reduced-density amorphous InGaZnO4 (ρ = 5.24 g cm⁻³), Zn atom (bonded to 5 O; 2.54 Å from the defect) at an O vacancy (charge +2; the missing O was bonded to 2 In and 2 Zn; nearest metals In at 2.4 Å, Zn at 2.4 Å, Zn at 2.5 Å, In at 2.7 Å and Ga at 3.4 Å) by LAK on r2SCAN geometries (remark: such values missed their lab check; a learned potential made the glass) → ⁶⁷Zn quadrupolar coupling constant C_Q 21.0 MHz